DFT results

crystal; space group; method; resistivity times mean free path along worst axis [×10⁻¹⁶ Ω m²]
Ca4AuSn3; P4/mmm; DFT (r2SCAN); 68.2
Ta-Nb-Au compound Ta₈Nb₂Au; C2/m, monoclinic; DFT (r2SCAN); 16.9
Hf₆C₃ON₂; C2/m, monoclinic; DFT (r2SCAN); 20.3
Nb-W compound Nb₄W₅; I4/mmm, tetragonal; DFT (r2SCAN); 9.36